Calculated properties

| Crystal | Case | Theory | Remark | Result |
|---|---|---|---|---|
| a free-standing (210) film of 3 cation layers cut from antipolar orthorhombic (Pbca) HfO2 | indexed on a 10.0 × 5.2 × 5.0 Å cell, bare | r2SCAN+rVV10 | not checked against measurements; it may have no barrier to the lower form; only metastable | effective coordination number in cation layer 1 (counted from the face with the higher vacuum level) 4.6; effective coordination number in cation layer 2 (counted from the face with the higher vacuum level) 6.6; effective coordination number in cation layer 3 (counted from the face with the higher vacuum level) 5.3 |
| a free-standing (-101) film of 8 cation layers cut from monoclinic (P21/c) ZrO2 | with 1 × (O replaced by 2 F) on each face per 35 Å² cell | r2SCAN+rVV10 | not checked against measurements | effective coordination number in cation layer 1 (counted from the surface, mean of both faces) 5.6; effective coordination number in cation layer 2 (counted from the surface, mean of both faces) 6.7; effective coordination number in cation layer 3 (counted from the surface, mean of both faces) 6.7; effective coordination number in cation layer 4 (counted from the surface, mean of both faces) 6.7 |
| polar o-phase (Pca21) Hf<sub>0.5</sub>Zr<sub>0.5</sub>O<sub>2</sub> (100) film with 2 layers of metal ions and vacuum on both sides | polar axis along c, alternating Hf and Zr planes, clean surfaces labeled by the as-cut polarization | r2SCAN+rVV10 | not checked against measurements; the film left that phase as it relaxed, and what it became depends on the search | effective coordination number in cation layer 1 (counted from the polarization's positive face) 4.5; effective coordination number in cation layer 2 (counted from the polarization's positive face) 4.5 |